C28H14Cl2N4 (P-1)
functional: HSE06+D3(BJ)
remark: doubtful: the k-mesh, or the interpolation on it, may be too coarse
theoretical band gap: 0.25 eV